Calculated properties

When Li2USnCl8 (P-1) is calculated with r2SCAN+U, the volume is 28.4 Å³/atom.
We ran r2SCAN meta-GGA on monoclinic La$_{6}$YGa$_{2}$ (C2/m, #12) and found that its volume is 32.3 Å³/atom.